First-principles data

[r²SCAN] ordered ScHf0.5Zr0.5P2 [P2/m]: scandium 3d occupation number per atom = 1.9, DOS-weighted average of E − E_F over occupied Sc 3d states = -3.27 eV, hafnium 5d occupation number per atom = 3.0, zirconium 4d occupation number per atom = 3.0, phosphorus 3p occupation number per atom = 3.9, DOS-weighted average of E − E_F over occupied P 3p states = -3.76 eV
[r2SCAN+U] Ca2PuO5 [C2/c]: plutonium 6d occupation number per atom = 1.6, Pu 6d-band center vs. VBM (occupied states) = -3.42 eV, plutonium 5f occupation number per atom = 4.7, Pu 5f-band center vs. VBM (occupied states) = -1.89 eV, oxygen 2p occupation number per atom = 4.8, O 2p-band center vs. VBM (occupied states) = -2.34 eV
[r²SCAN] ZrNb3Ga2C2 [P3m1]: zirconium 4d occupation number per atom = 3.0, DOS-weighted average of E − E_F over occupied Zr 4d states = -2.90 eV, niobium 4d occupation number per atom = 4.1, DOS-weighted average of E − E_F over occupied Nb 4d states = -3.18 eV, gallium 4s occupation number per atom = 1.2, DOS-weighted average of E − E_F over occupied Ga 4s states = -6.33 eV
[r2SCAN+rVV10] Cs2KScAt6 [Fm-3m]: cesium 5p occupation number per atom = 6.0, Cs 5p-band center vs. VBM (occupied states) = -8.08 eV, potassium 3p occupation number per atom = 6.0, K 3p-band center vs. VBM (occupied states) = -13.23 eV, scandium 3d occupation number per atom = 1.6, Sc 3d-band center vs. VBM (occupied states) = -1.81 eV